When S on Si's site next to interstitial Cl in diamond cubic Si [Fd-3m] (charge +1, atom: S with 6 Si at 2.30 to 2.96 Å and 1 Cl at 2.63 Å, part of the defect) is calculated with r²SCAN ΔSCF (remark: such values missed their lab check, which had only other elements; one k-point can split like atoms by about 0.3 eV), the initial-state contribution to the S 2p core-level shift relative to substitutional S on the Si site in charge state 0 is -0.15 eV.